{"formula": "Sc2Au3", "sg": "I4/mmm, tetragonal", "xc": "r2SCAN", "DOS(E_F) [per eV per atom]": 0.45}
{"formula": "Hf2Ti2Nb3", "sg": "R-3m, rhombohedral", "xc": "r2SCAN", "DOS(E_F) [per eV per atom]": 1.25}
{"formula": "MgTaPd4", "sg": "C2/m, monoclinic", "xc": "r2SCAN", "DOS(E_F) [per eV per atom]": 0.48}
{"formula": "CaPdPtIn", "sg": "F-43m, cubic", "xc": "r2SCAN", "DOS(E_F) [per eV per atom]": 0.44}
{"formula": "BaLaPdS3", "sg": "Cmcm", "xc": "r2SCAN+rVV10", "DOS(E_F) [per eV per atom]": 0.72}
{"formula": "MgCoRuP2", "sg": "I-4m2, tetragonal", "xc": "r2SCAN", "DOS(E_F) [per eV per atom]": 0.30}
{"formula": "Co4Ni4Pt5", "sg": "I4/m, tetragonal", "xc": "r2SCAN", "DOS(E_F) [per eV per atom]": 0.66}
{"formula": "Mg6RhAu5", "sg": "Cmmm, orthorhombic", "xc": "r2SCAN", "DOS(E_F) [per eV per atom]": 0.31}
{"formula": "Ag2Te3", "sg": "Immm", "xc": "r2SCAN+rVV10", "DOS(E_F) [per eV per atom]": 0.25}
{"formula": "PdSbTe4", "sg": "P2/m", "xc": "r2SCAN+rVV10", "DOS(E_F) [per eV per atom]": 0.47}
{"formula": "WCoSi", "sg": "Pnma, orthorhombic", "xc": "r2SCAN", "DOS(E_F) [per eV per atom]": 0.47}
{"formula": "Ba2Ga3Bi2", "sg": "C2/m, monoclinic", "xc": "r2SCAN+rVV10", "DOS(E_F) [per eV per atom]": 0.32}
{"formula": "Sr2RhGa7", "sg": "P-4m2", "xc": "r2SCAN", "DOS(E_F) [per eV per atom]": 0.45}
{"formula": "Mn2RhCu", "sg": "Pmm2, orthorhombic", "xc": "r2SCAN", "DOS(E_F) [per eV per atom]": 0.40}
{"formula": "ScCrB4", "sg": "Pbam, orthorhombic", "xc": "r2SCAN", "DOS(E_F) [per eV per atom]": 0.042}
{"formula": "LaGe", "sg": "Cmcm, orthorhombic", "xc": "r2SCAN", "DOS(E_F) [per eV per atom]": 0.55}
{"formula": "ScRuPtAl", "sg": "Pmmm, orthorhombic", "xc": "r2SCAN", "DOS(E_F) [per eV per atom]": 0.18}
{"formula": "AuSb2As", "sg": "Pmm2, orthorhombic", "xc": "r2SCAN", "DOS(E_F) [per eV per atom]": 0.31}
{"formula": "Fe3Ge2", "sg": "R-3m", "xc": "r2SCAN", "DOS(E_F) [per eV per atom]": 0.51}
{"formula": "La6ZnIn5", "sg": "Cmmm, orthorhombic", "xc": "r2SCAN", "DOS(E_F) [per eV per atom]": 0.61}
{"formula": "Ba2Au4ZnSn3", "sg": "P-4m2, tetragonal", "xc": "r2SCAN", "DOS(E_F) [per eV per atom]": 0.41}
{"formula": "HfTa4W", "sg": "C2/m, monoclinic", "xc": "r2SCAN", "DOS(E_F) [per eV per atom]": 1.17}
{"formula": "YSc5Ag4", "sg": "P4/mmm", "xc": "r2SCAN", "DOS(E_F) [per eV per atom]": 0.78}
{"formula": "Hf3CoAl3Si2", "sg": "P-62m, hexagonal", "xc": "r2SCAN", "DOS(E_F) [per eV per atom]": 0.43}
{"formula": "La3InSn4", "sg": "Fmm2, orthorhombic", "xc": "r2SCAN", "DOS(E_F) [per eV per atom]": 0.17}
{"formula": "Ca4RhPt", "sg": "C2/c, monoclinic", "xc": "r2SCAN", "DOS(E_F) [per eV per atom]": 0.45}
{"formula": "YO", "sg": "Fddd", "xc": "r2SCAN", "DOS(E_F) [per eV per atom]": 0.13}
{"formula": "Zn13Ga3", "sg": "Amm2, orthorhombic", "xc": "r2SCAN", "DOS(E_F) [per eV per atom]": 0.25}
{"formula": "Li4AmAs2", "sg": "R-3m, rhombohedral", "xc": "r2SCAN", "DOS(E_F) [per eV per atom]": 0.17}
{"formula": "ScGaAl", "sg": "Immm, orthorhombic", "xc": "r2SCAN", "DOS(E_F) [per eV per atom]": 0.36}
{"formula": "BaPt3In4", "sg": "P4/mmm, tetragonal", "xc": "r2SCAN", "DOS(E_F) [per eV per atom]": 0.48}
{"formula": "Pd6GaSe2", "sg": "I4mm, tetragonal", "xc": "r2SCAN", "DOS(E_F) [per eV per atom]": 0.44}